Calculated properties

Calculations on gaseous Co(CO)2⁻ (singlet, anion of: dicarbonylcobalt) with ωB97X-D3(BJ) (remark: a ground state's spin is unsure) yield an E_ZPE of 0.400 eV, a lowest harmonic frequency of 53 1/cm and a maximum harmonic wavenumber ν̃_max of 1951 1/cm.